Simulation summary

We ran harmonic transition-state theory on RPBE//rev-vdW-DF2 on the CF3C(O)CHC(CF)O* → CF2C(O)CHC(CF)O* + F* step on the (101) face of Al/Cu-terminated θ-CuAl2 and found that its log10(kf/s⁻¹) at 200 °C is 4.2, its log10(kf/s⁻¹) at 300 °C is 5.7, its log10(kf/s⁻¹) at 400 °C is 6.8 and its log10 of the reverse rate coefficient in s⁻¹ per surface site at 300 °C, for unit coverages of the reacting species is 1.9.